DFT results

Calculations on the gas-phase dissociative electron attachment e⁻ + SnHEt2 → SnHEt + C2H5⁻ with ωB97M-V//ωB97X-D3(BJ) (remark: not checked against measurements) yield a thermochemical reaction threshold ΔE(0 K) of 1.78 eV.
Calculations on an In atom (with a share of the trapped electrons; neighbours O at 2.18, 2.19, 2.33, 2.35 and 2.49 Å; nearest metal In at 2.94 Å; 5.32 Å from the defect) at interstitial H (charge -1; as a hydroxyl; nearest metals Zn at 2.3 Å, Ga at 2.4 Å, Zn at 2.6 Å, Ga at 2.7 Å and Zn at 2.7 Å) in non-crystalline InGaZnO4 with DFT (r2SCAN) (remark: not checked against measurements; a learned potential made the glass; the structure isn't a minimum in HSE06; it may ionize in a larger cell; metals trap two of the electrons, and in HSE06 such forms are almost never as stable as charge +1; includes a lasting rearrangement of the glass; without the cell's charged background, about 0.2 eV higher per unit of positive charge; with the core hole its sign may differ) yield an initial-state In 1s core-level binding energy shift relative to the In average in the defect-free film of 0.15 eV and an In 1s binding energy shift in the initial-state approximation, relative to the same atom without the defect of -0.23 eV.
Calculations on Hf0.5Zr0.5O2:Ce (Pca2₁, Ce on 6.25% of cation sites) (coherently strained (111) film, +3% biaxial, disorder represented by one Hf15Zr15Ce2O64 quasirandom cell, single ferroelectric domain, 1-axis long, 3-axis parallel to the fluorite-referenced polarization) with DFT (r2SCAN) (remark: not checked against measurements) yield a piezoelectric tensor component e33 of -2.47 C/m², a piezoelectric tensor component e31 of -4.97 C/m², a piezoelectric tensor component e32 of -3.08 C/m², a piezoelectric tensor component e15 of -0.69 C/m² and a piezoelectric tensor component e24 of 0.69 C/m².
Calculations on two Sc atoms substituting for Al, paired, at the 180° domain wall on (10-10) in wurtzite AlN (IDB*, zigzag orientation, q = 0, defect components at r1 = (0.333, 0.667, 0) and r2 = (-0.667, -0.333, 0) (non-polar parent cell), wall cross-section 185 Å² per defect) with HSE06 on r²SCAN+rVV10 geometries (remark: not checked against measurements) yield a defect–wall interaction energy, with attraction counted as positive of 0.077 eV and a magnitude of the defect energy difference between the two domains of 0.000 eV.